Task: estimate the r2SCAN+rVV10//rev-vdW-DF2 result for the reaction CH2N* → CH2* + N* on Ru/Si-terminated CsCl-type RuSi(110) (remark: not checked against measurements).
Answer: reaction energy (each species adsorbed separately) 0.95 eV

Q: What does RPBE on rescaled r2SCAN geometries give for O trapped at a vacancy of Al in Ru2Al3 (I4/mmm) (the lowest of the inequivalent Al sites, O next to 4 Al and 1 Ru, one Ru atom moved from its own site to a site of Al) (remark: not checked against measurements)?
A: The binding energy of interstitial O to the vacancy (positive if they attract, without zero-point energy) is 1.08 eV and the binding energy of interstitial O to the vacancy (positive if they attract, with zero-point energy from r2SCAN) is 1.10 eV.

Q: What does rev-vdW-DF2 on r2SCAN+rVV10 geometries give for single Y atom on free-standing ML 1H-WS2 with an in-plane S divacancy, both vacancies in the top face at adjacent sites (remark: not checked against measurements)?
A: The barrier to pass through the sheet from where it lands (from above) is 5.69 eV and the barrier to pass through the sheet from where it lands (from below) is 3.34 eV.

Task: estimate the HSE06 on r2SCAN geometries result for an O atom (bonded to 4 In at 2.16 to 2.27 Å) in amorphous oxide of In and Ga in the atomic ratio 2:1 (defect-free, quenched sample 1) (remark: such values missed their lab check; a learned potential made the glass).
Answer: quadrupole coupling C_Q of ¹⁷O 3.20 MHz

Q: What does HSE06 on r2SCAN geometries give for a Zn atom (bonded to 4 O at 1.91 to 2.05 Å) in amorphous phase of In-Ga-Zn-O with 1:3:6 cation stoichiometry (defect-free, quenched sample 3) (remark: such values missed their lab check; a learned potential made the glass)?
A: The quadrupole coupling C_Q of ⁶⁷Zn is 19.2 MHz.

Q: What does LC-ωPBE-D3(BJ)/SMD//B3LYP-D4 give for aqueous-phase scission of the silicon–nitrogen bond in Si(CH3)(NH2)2-NHSiH3 (a molecular model for SiCN) by the F⁻ ion (3 further explicit waters, etchant at 1 mol/L, associative path) (remark: this method missed its lab check; ωB97M-V's Si-N barriers are far below those from measured etch rates)?
A: The Gibbs energy barrier at 25 °C (largest rise from the reactants or any minimum reached first) is 94.3 kJ/mol and the log10 of the Eyring rate per bond in s⁻¹ (25 °C, 1 mol/L of etchant) is -3.7.

Task: estimate the LC-ωPBE-D3(BJ)/SMD//B3LYP-D4 result for aqueous-phase Si–C bond cleavage by H2O in Si(OH)3-CH2SiH3 (SiC or SiCO cluster model) (3 further explicit waters, in pure water, associative path) (remark: this method missed its lab check).
Answer: Gibbs energy barrier at 25 °C (largest rise from the reactants or any minimum reached first) 193.3 kJ/mol and log10 of the Eyring rate per bond in s⁻¹ (25 °C, in pure water) -21.1

Q: What does LAK on r2SCAN geometries give for an O atom (bonded to 3 In and 1 Zn; to 2 In and 1 Zn without the defect; 2.54 Å from the defect) at interstitial H (charge -1; as H on metal; nearest metals Zn at 1.6 Å, In at 2.0 Å, In at 2.4 Å, Zn at 2.8 Å and Ga at 3.7 Å) in amorphous phase of In-Ga-Zn-O with 2:1:1 cation stoichiometry (remark: such values missed their lab check; a learned potential made the glass; usually not the lowest form at this charge; includes a lasting rearrangement of the glass)?
A: The quadrupole coupling C_Q of ¹⁷O is 3.05 MHz.